a-InGaZnO (In:Ga:Zn = 1:2:1), In atom (with a share of the trapped electrons; neighbours O at 2.07, 2.11, 2.20, 2.23 and 2.32 Å; nearest metal In at 2.76 Å; 2.04 Å from the defect) at an O vacancy (charge 0; the missing O was bonded to 3 In; nearest metals In at 1.8 Å, In at 2.0 Å, In at 2.6 Å, Ga at 3.4 Å and Ga at 4.0 Å) / HSE06 on r²SCAN geometries (remark: such values missed their lab check, which had only other elements; a learned potential made the glass; includes a lasting rearrangement of the glass) / quadrupole coupling C_Q of ¹¹⁵In 219 MHz / field-gradient asymmetry η 0.68